Simulation summary

Hᵢ in LaNi₂In₂ (C2/m) was studied in r2SCAN meta-GGA, where its change of the cell's net moment with one H atom added equals 0.00 μB.

Hᵢ in LiCdBi (F-43m) was studied in r²SCAN+rVV10, where its change of the cell's net moment with one H atom added equals 0.00 μB.